HfNb₃Se₂ (P2₁/m) was studied in r2SCAN+rVV10, where its bulk modulus B equals 88 GPa. CaPbCdF₆ (P3m1) was studied in r2SCAN+rVV10, where its bulk modulus B equals 94 GPa. Within r2SCAN+rVV10, YInS2 (C2) is found to have a bulk modulus B of 40 GPa. CuAl₃O₆ (R-3) was studied in r2SCAN+U, where its bulk modulus B equals 240 GPa. Within r2SCAN+rVV10, NaCuCdSiSe₄ (I-4) is found to have a bulk modulus B of 48 GPa. Cu2Au7 (P-31m) was studied in r²SCAN, where its bulk modulus B equals 153 GPa. CuP2O6 (C2/c) was studied in r2SCAN+U+rVV10, where its bulk modulus B equals 47 GPa. LiMgNi3Al2 (I4mm) was studied in r²SCAN, where its bulk modulus B equals 58 GPa. LiCa₃AlAs₂S₂ (R3m) was studied in r2SCAN+rVV10, where its bulk modulus B equals 60 GPa. Within r²SCAN, Hf₃SnO₇ (P2₁/c) is found to have a bulk modulus B of 92 GPa. HfZnGa₂ (P4/mmm) was studied in r²SCAN, where its bulk modulus B equals 116 GPa. Ni₂GaGe₃ (R3m) was studied in r²SCAN, where its bulk modulus B equals 122 GPa. NaCu₃Mn₄O₁₂ (Im-3) was studied in r²SCAN, where its bulk modulus B equals 233 GPa. Within r2SCAN+U, CoVO₄ (C2/m) is found to have a bulk modulus B of 182 GPa. YAl₃S₆ (P4/ncc) was studied in r²SCAN, where its bulk modulus B equals 37 GPa. Within r²SCAN, CoAl₃O₆ (Cm) is found to have a bulk modulus B of 207 GPa. Ca2CoMnSi2O10 (P-1) was studied in r²SCAN, where its bulk modulus B equals 139 GPa. Within PBEsol, La2Zr4Ti2N9 (C2/m) is found to have a bulk modulus B of 195 GPa. Within r²SCAN, Zr₃₂N₄₃ (P-1) is found to have a bulk modulus B of 189 GPa. Within r2SCAN+rVV10, NaTaTe₂ (P6₃/mmc) is found to have a bulk modulus B of 54 GPa. FeCo₂Al₄ (I4/mmm) was studied in r²SCAN, where its bulk modulus B equals 133 GPa. CaTe₂O₂F₁₀ (P-1) was studied in r2SCAN+rVV10, where its bulk modulus B equals 17 GPa. Within r²SCAN, K₃Cu₃Mo₂S₇ (P2₁) is found to have a bulk modulus B of 21 GPa. K9Hg5TlTe5 (P1) was studied in r2SCAN+rVV10, where its bulk modulus B equals 17 GPa.